{"compound": "a 5-atom Fe cluster on α-cristobalite SiO2(101) with 4.9 F per nm²", "system": "lowest form found, unreacted with the surface", "method": "GGA-PBEsol", "remark": "the same calculation in r2SCAN+rVV10 missed its lab check; rests on an intact structure that is metastable against reacting with the surface", "Eb/n relative to isolated adatoms (positive = attractive) [eV]": 2.93, "E_detach (one atom to an isolated adatom) [eV]": 3.79, "formation energy per atom relative to the bulk metal [eV]": 2.64, "per-atom atomization energy of the supported cluster, to free atoms and the bare surface [eV]": 3.02, "E_frag (3 + 2 atoms, fragments adsorbed) [eV]": 4.24}
{"compound": "Co_3 on Si(100)-(2×1) fully terminated by Cl at one Cl per dimer atom", "system": "lowest form found, including any reaction with the surface", "method": "r2SCAN+rVV10", "remark": "this method missed its lab check; an atom lies within the surface; the lowest form lies wholly beneath the top layer; it reacts with the surface, and a lower structure may well be missing", "Eb/n relative to isolated adatoms (positive = attractive) [eV]": 0.51, "per-atom atomization energy of the supported cluster, to free atoms and the bare surface [eV]": 3.99}
{"compound": "5-atom Sb cluster on bare β-Si₃N₄(0001)", "system": "lowest form found, unreacted with the surface", "method": "GGA-PBEsol", "remark": "the same calculation in r2SCAN+rVV10 missed its lab check; the surface is metastable, as it has a lower form", "Eb/n relative to isolated adatoms (positive = attractive) [eV]": 0.62, "E_detach (one atom to an isolated adatom) [eV]": -0.48, "per-atom atomization energy of the supported cluster, to free atoms and the bare surface [eV]": 3.92}